Computed values

In3AlN2SbP (space group Cm, no. 8) was studied in DFT-HSE06, where its calculated band-gap energy equals 0.00 eV.
Within DFT (LDA), HfCuGaAl (space group Pmmm, no. 47) is found to have an electronic DOS in a window of about ±0.2 eV centered on the Fermi energy of 0.326 states/eV per atom and a mean Fermi speed of 6.446 10⁵ m/s.